Calculated properties

AgCu2GaS4 (space group Pmn21) / optB88-vdW / near-Fermi-level density of states (DOS, window half-width ≈ 0.4 eV) 0.649 states/eV per atom
Al$_6$NiRu$_5$ (space group P4/mmm), iron substituting for ruthenium (site 3 of 3), 1 in 20 / DFT (PBEsol) (remark: doubtful) / total magnetization of the cell 1.388 Bohr magnetons